Computed values

Crystal, Symmetry, System, Theory, Result
intermetallic Ca2Al2In, "Immm, #71", constrained to the Ca2Zn2In lattice, HSEsol, "near-Fermi-level density of states (DOS, window half-width ≈ 0.2 eV) 0.508 states/eV per atom"
HfSi (hafnium silicide), "Fm-3m, #225", -, PBEsol, "near-Fermi-level density of states (DOS, window half-width ≈ 0.2 eV) 0.277 states/eV per atom; mean Fermi velocity ⟨vF⟩ 4.410 10⁵ m/s; isotropic shear modulus μ (Hill approximation) 46.80 GPa; isotropic Young's modulus in the Voigt–Reuss–Hill (VRH) scheme 125.1 GPa; E − E(Pnma) 296.4 meV per atom; Poisson's ratio from the Hill-averaged bulk and shear moduli 0.337"